compound	case	theory	remark	⁷¹Ga quadrupole coupling constant (C_Q) [MHz]
low-density amorphous structure of InGaZnO₄ at 4.75 grams per cubic centimetre	Ga atom (bonded to 4 O at 1.82 to 1.90 Å), defect-free quenched configuration #8	HSE06 on r²SCAN geometries	such values missed their lab check; a learned potential made the glass	-20.6